Calculated properties

[ωB97M-V/C-PCM//B3LYP-D4 with no outer waters and a literature proton hydration energy] the aqueous half-reaction [Fe(NH3)6]³⁺ + e⁻ ⇌ [Fe(NH3)6]²⁺ (remark: the same calculation in ωB97M-V/SMD missed its lab check): standard reduction potential vs SHE = 1.24 V
[LC-ωPBE-D3(BJ)/SMD//B3LYP-D4 with no outer waters and a literature proton hydration energy] aqueous half-reaction [Cu(C7H3NO4)(H2O)2] + e⁻ ⇌ [Cu(C7H3NO4)(H2O)]⁻ + H2O, ligand, in any protonation state: dipicolinate (remark: the same calculation in ωB97M-V/SMD missed its lab check; the method's mean absolute error on like measurements is 0.44 V): standard reduction potential vs SHE = -0.01 V
[ωB97M-V/SMD//B3LYP-D4 with no outer waters] the aqueous half-reaction [TeO2(OH)4]²⁻ + 2 H⁺ + 2 e⁻ ⇌ [TeO2(OH)2]²⁻ + 2 H2O (remark: this method missed its lab check; the method's mean absolute error on like measurements is 0.49 V): standard reduction potential vs SHE = 0.89 V
[LC-ωPBE-D3(BJ)/SMD//B3LYP-D4 with no outer waters] the aqueous half-reaction [VOCl(OH)(H2O)3]⁺ + H⁺ + e⁻ ⇌ [VOCl(H2O)4]⁺ (remark: the same calculation in ωB97M-V/SMD missed its lab check; the method's mean absolute error on like measurements is 0.44 V): standard reduction potential vs SHE = 1.67 V
[LC-ωPBE-D3(BJ)/SMD//B3LYP-D4 with no outer waters] the aqueous half-reaction [VO(OH)(H2O)4]²⁺ + H⁺ + e⁻ ⇌ [VO(H2O)5]²⁺ (remark: the same calculation in ωB97M-V/SMD missed its lab check; the method's mean absolute error on like measurements is 0.44 V): standard reduction potential vs SHE = 1.84 V
[ωB97M-V/SMD//B3LYP-D4 with no outer waters and a literature proton hydration energy] aqueous half-reaction [MoO3F(OH)]²⁻ + H2O + e⁻ ⇌ [MoO2F(OH)3]³⁻ (remark: this method missed its lab check; the method's mean absolute error on like measurements is 0.49 V): standard reduction potential vs SHE = -1.63 V
[r2SCAN-D4/SMD//B3LYP-D4 with 12 explicit outer waters] aqueous half-reaction [CuF3(H2O)3]⁻ + e⁻ ⇌ [CuF3]²⁻ + 3 H2O (remark: the method's mean absolute error on like measurements is 0.30 V; a species may have a lower form): standard reduction potential vs SHE = -0.31 V
[ωB97M-V/SMD//B3LYP-D4 with 12 explicit outer waters] aqueous half-reaction [Co(C5H7O2)(H2O)4]²⁺ + e⁻ ⇌ [Co(C5H7O2)(H2O)4]⁺, ligand, in any protonation state: acetylacetonate (remark: the method's mean absolute error on like measurements is 0.19 V; a ligand is largely a radical, so the oxidation state is only formal): standard reduction potential vs SHE = 1.41 V
[r2SCAN-D4/SMD//B3LYP-D4 with 12 explicit outer waters] aqueous half-reaction [CrF3(H2O)3] + e⁻ ⇌ [CrF3(H2O)2]⁻ + H2O (remark: the method's mean absolute error on like measurements is 0.30 V): standard reduction potential vs SHE = -1.28 V
[r2SCAN-D4/SMD//B3LYP-D4 with 12 explicit outer waters] aqueous half-reaction [Cu(C6H4O2)(H2O)2] + e⁻ ⇌ [Cu(C6H5O2)(OH)]⁻ + H2O, ligand, in any protonation state: catecholate (remark: the method's mean absolute error on like measurements is 0.30 V; a ligand is largely a radical, so the oxidation state is only formal): standard reduction potential vs SHE = -0.42 V
[ωB97M-V/SMD//B3LYP-D4 with 12 explicit outer waters] aqueous half-reaction [MoO3(OH)]⁻ + 2 H2O + e⁻ ⇌ [MoO(OH)5]²⁻ (remark: the method's mean absolute error on like measurements is 0.19 V): standard reduction potential vs SHE = -0.72 V
[PBE0-D3(BJ)/SMD//B3LYP-D4 with no outer waters] aqueous half-reaction [Sn(H2PO4)(OH)3(H2O)2] + 2 H⁺ + 2 e⁻ ⇌ [Sn(HPO4)(H2O)3] + 2 H2O, ligand, in any protonation state: phosphate (remark: the same calculation in ωB97M-V/SMD missed its lab check; the method's mean absolute error on like measurements is 0.38 V): standard reduction potential vs SHE = 0.42 V
[r2SCAN-D4/SMD//B3LYP-D4 with no outer waters and a literature proton hydration energy] aqueous half-reaction [Cu(C6H5O7)(H2O)3]⁻ + e⁻ ⇌ [Cu(C6H5O7)(H2O)]²⁻ + 2 H2O, ligand, in any protonation state: citrate (remark: the same calculation in ωB97M-V/SMD missed its lab check; the method's mean absolute error on like measurements is 0.26 V): standard reduction potential vs SHE = -0.36 V
[ωB97M-V/SMD//B3LYP-D4 with no outer waters and a literature proton hydration energy] aqueous-phase redox equilibrium [Fe(C3H2O4)(H2O)4]⁺ + e⁻ ⇌ [Fe(C3H2O4)(H2O)4]⁰, ligand, in any protonation state: malonate (remark: this method missed its lab check; the method's mean absolute error on like measurements is 0.49 V): standard reduction potential vs SHE = 1.07 V
[PBE0-D3(BJ)/SMD//B3LYP-D4 with no outer waters] the aqueous half-reaction [RuO(OH)4] + H2O + 2 H⁺ + 2 e⁻ ⇌ [Ru(OH)4(H2O)2] (remark: the same calculation in ωB97M-V/SMD missed its lab check; the method's mean absolute error on like measurements is 0.38 V): standard reduction potential vs SHE = 0.88 V
[ωB97M-V/SMD//B3LYP-D4 with no outer waters and a literature proton hydration energy] aqueous half-reaction [Ru(C2H4NO2)(H2O)4]²⁺ + e⁻ ⇌ [Ru(C2H4NO2)(H2O)4]⁺, ligand, in any protonation state: glycinate (remark: this method missed its lab check; the method's mean absolute error on like measurements is 0.49 V): standard reduction potential vs SHE = 0.56 V
[r2SCAN-D4/SMD//B3LYP-D4 with no outer waters] aqueous half-reaction [MoO2Cl2(OH)]²⁻ + H2O + H⁺ + e⁻ ⇌ [MoCl2(OH)4]²⁻ (remark: the same calculation in ωB97M-V/SMD missed its lab check; the method's mean absolute error on like measurements is 0.26 V): standard reduction potential vs SHE = -0.47 V
[DLPNO-CCSD(T)/CBS//B3LYP-D4 plus ωB97M-V/SMD solvation with no outer waters] the aqueous half-reaction [SnF3(OH)2(H2O)]⁻ + 2 H⁺ + 2 e⁻ ⇌ [SnF3]⁻ + 3 H2O (remark: the same calculation in ωB97M-V/SMD missed its lab check; the method's mean absolute error on like measurements is 0.29 V): standard reduction potential vs SHE = 0.29 V
[ωB97M-V/SMD//B3LYP-D4 with 12 explicit outer waters] aqueous half-reaction [CrO2F2(OH)]⁻ + H2O + 3 H⁺ + 3 e⁻ ⇌ [CrF2(OH)2(H2O)2]⁻ (remark: the method's mean absolute error on like measurements is 0.19 V): standard reduction potential vs SHE = 1.88 V
[r2SCAN-D4/SMD//B3LYP-D4 with no outer waters and a literature proton hydration energy] aqueous half-reaction [MoO(OH)2(H2O)3]⁺ + e⁻ ⇌ [Mo(OH)4(H2O)2] (remark: the same calculation in ωB97M-V/SMD missed its lab check; the method's mean absolute error on like measurements is 0.26 V): standard reduction potential vs SHE = -0.62 V
[ωB97M-V/C-PCM//B3LYP-D4 with no outer waters and a literature proton hydration energy] the aqueous half-reaction [TiCl2(H2O)4]²⁺ + e⁻ ⇌ [TiCl2(H2O)4]⁺ (remark: the same calculation in ωB97M-V/SMD missed its lab check): standard reduction potential vs SHE = 1.95 V
[ωB97M-V/C-PCM//B3LYP-D4 with no outer waters and a literature proton hydration energy] aqueous half-reaction [Fe(C6H5O7)(H2O)3] + e⁻ ⇌ [Fe(C6H5O7)(H2O)3]⁻, ligand, in any protonation state: citrate (remark: the same calculation in ωB97M-V/SMD missed its lab check): standard reduction potential vs SHE = 0.71 V
[ωB97M-V/SMD//B3LYP-D4 with 12 explicit outer waters] aqueous half-reaction [Cu(C4H4NO2)(H2O)4]⁺ + e⁻ ⇌ [Cu(C4H4NO2)(H2O)] + 3 H2O, ligand, in any protonation state: succinimidate (remark: the method's mean absolute error on like measurements is 0.19 V): standard reduction potential vs SHE = 0.30 V
[LC-ωPBE-D3(BJ)/SMD//B3LYP-D4 with no outer waters] half-reaction [Ni(OH)2(H2O)4]⁺(aq) + H⁺(aq) + e⁻ → [Ni(OH)(H2O)5]⁺(aq) (remark: the same calculation in ωB97M-V/SMD missed its lab check; the method's mean absolute error on like measurements is 0.44 V): standard reduction potential vs SHE = 2.32 V
[ωB97M-V/SMD//B3LYP-D4 with no outer waters] half-reaction [WO(OH)2(H2O)3]⁺(aq) + H⁺(aq) + e⁻ → [W(OH)3(H2O)3]⁺(aq) (remark: this method missed its lab check; the method's mean absolute error on like measurements is 0.49 V): standard reduction potential vs SHE = -0.61 V
[r2SCAN-D4/SMD//B3LYP-D4 with 12 explicit outer waters] aqueous half-reaction [Fe(C4H4O6)(H2O)4]⁺ + e⁻ ⇌ [Fe(C4H4O6)(H2O)3] + H2O, ligand, in any protonation state: L-tartrate (remark: the method's mean absolute error on like measurements is 0.30 V): standard reduction potential vs SHE = 0.21 V
[PBE0-D3(BJ)/SMD//B3LYP-D4 with no outer waters and a literature proton hydration energy] the aqueous half-reaction [VO(H2O)5]²⁺ + e⁻ ⇌ [V(OH)2(H2O)4]⁺ (remark: the same calculation in ωB97M-V/SMD missed its lab check; the method's mean absolute error on like measurements is 0.38 V): standard reduction potential vs SHE = 0.47 V
[ωB97M-V/SMD//B3LYP-D4 with no outer waters] aqueous half-reaction [SnF(OH)5]²⁻ + 2 H⁺ + 2 e⁻ ⇌ [SnF(OH)3]²⁻ + 2 H2O (remark: this method missed its lab check; the method's mean absolute error on like measurements is 0.49 V): standard reduction potential vs SHE = -0.13 V
[r2SCAN-D4/SMD//B3LYP-D4 with 12 explicit outer waters] the aqueous half-reaction [Co(C6H5N3)(H2O)5]³⁺ + e⁻ ⇌ [Co(C6H5N3)(H2O)5]²⁺, ligand, in any protonation state: benzotriazole (remark: the method's mean absolute error on like measurements is 0.30 V): standard reduction potential vs SHE = 0.99 V
[r2SCAN-D4/SMD//B3LYP-D4 with 12 explicit outer waters] the aqueous half-reaction [MoCl4(H2O)2] + e⁻ ⇌ [MoCl4(H2O)2]⁻ (remark: the method's mean absolute error on like measurements is 0.30 V): standard reduction potential vs SHE = 0.37 V
[ωB97M-V/C-PCM//B3LYP-D4 with no outer waters and a literature proton hydration energy] aqueous half-reaction [Mn(HO2)(H2O)5]²⁺ + e⁻ ⇌ [Mn(HO2)(H2O)5]⁺, ligand, in any protonation state: peroxide (remark: the same calculation in ωB97M-V/SMD missed its lab check; spin-contaminated): standard reduction potential vs SHE = 1.45 V
[PBE0-D3(BJ)/SMD//B3LYP-D4 with 12 explicit outer waters] aqueous half-reaction [Co(NH3)2(H2O)4]³⁺ + e⁻ ⇌ [Co(NH3)2(H2O)4]²⁺ (remark: the method's mean absolute error on like measurements is 0.19 V): standard reduction potential vs SHE = 1.56 V